| crystal | space group | system | theory | remark | result |
|---|---|---|---|---|---|
| hafnium dioxide | Pca2_1 | substitutional W on the Hf site, N↑ − N↓ equivalent to 2 μB at q = -2 and 1 μB at q = -3 | HSE06 | one charge is never the lowest (negative U); such barriers missed their lab check, and real ones can be far lower | classical barrier for electron capture at charge state -2 (configuration-coordinate diagram) 0.02 eV; electron capture barrier from Marcus theory (initial charge state -2) 0.01 eV |
| ordered Hf0.5Zr0.5O2 | Pc | interstitial H next to substitutional W on the Hf site, total spin moment of 2 μB in the -1 charge state and 1 μB in the -2 charge state, with a metastable structure in the -2 charge state | r2SCAN | the host also self-traps holes; such barriers missed their lab check, and real ones can be far lower | classical h⁺ capture barrier (CCD curve crossing, q_initial = -2) 2.39 eV |
| 4H-carborundum | - | substitutional Ru on the Si site, hexagonal Si site, spin moment 1 μB in charge state +1 and 0 μB in charge state 0 | r2SCAN | such barriers missed their lab check, and real ones can be far lower | classical h⁺ capture barrier (CCD curve crossing, q_initial = 0) 0.07 eV; Marcus barrier for valence-band hole capture by the 0 charge state 0.06 eV |
| wurtzite gallium(III) nitride | - | substitutional S on the N site next to substitutional O on the N site, N↑ − N↓ equivalent to 1 μB at q = +1 and 0 μB at q = 0 | DD-r²SCAN | one charge is never the lowest (negative U); the pair isn't bound at some charges; one vibration describes it poorly; such barriers missed their lab check, and real ones can be far lower | classical barrier for electron capture at charge state +1 (configuration-coordinate diagram) 0.10 eV; classical h⁺ capture barrier (CCD curve crossing, q_initial = 0) 1.33 eV |
| β-gallia | - | native O interstitial, total spin moment of 0 μB in the 0 charge state and 1 μB in the -1 charge state, with a metastable structure in the 0 charge state | r2SCAN | one charge is never the lowest (negative U); one vibration describes it poorly; the host also self-traps holes; such barriers missed their lab check, and real ones can be far lower | classical h⁺ capture barrier (CCD curve crossing, q_initial = -1) 0.02 eV |
| anatase (titania) | - | Ti vacancy, total spin moment of 2 μB in the 0 charge state and 1 μB in the -1 charge state, with a metastable structure in the 0 charge state | HSE06 | one charge is never the lowest (negative U); one vibration describes it poorly; such barriers missed their lab check, and real ones can be far lower | classical barrier for electron capture at charge state 0 (configuration-coordinate diagram) 0.05 eV |
| α-aluminium oxide | - | substitutional Tc on the Al site, N↑ − N↓ equivalent to 2 μB at q = +2 and 3 μB at q = +1 | DD-r²SCAN | such barriers missed their lab check, and real ones can be far lower | classical h⁺ capture barrier (CCD curve crossing, q_initial = +1) 0.07 eV; Marcus barrier for valence-band hole capture by the +1 charge state 0.04 eV |
| beta-trisilicon tetranitride | P6_3/m | substitutional C on the N site next to substitutional B on the Si site, N site type: 3 × Si at mean 1.74 Å, spin polarization 1 μB at q = -1 and 0 μB at q = -2, metastable minimum used for q = -1 | HSE06 | the pair isn't bound at some charges; such barriers missed their lab check, and real ones can be far lower | classical barrier for electron capture at charge state -1 (configuration-coordinate diagram) 1.33 eV; electron capture barrier from Marcus theory (initial charge state -1) 1.12 eV; Marcus barrier for valence-band hole capture by the -2 charge state 1.63 eV |
| diamond cubic elemental silicon | - | interstitial F next to substitutional Zn, N↑ − N↓ equivalent to 2 μB at q = +1 and 1 μB at q = 0 | r2SCAN | the spin is unsure; one charge would lose its carrier to a band; a real capture probably passes through an excited state; such barriers missed their lab check, and real ones can be far lower | classical h⁺ capture barrier (CCD curve crossing, q_initial = 0) 0.11 eV |